Calculated properties

| Compound | Functional | a-axis length [Å] | measured |
|---|---|---|---|
| rock-salt CaTe | PBE+D3 | 6.291 | a = 6.35 Å (NaCl type, 298 K) |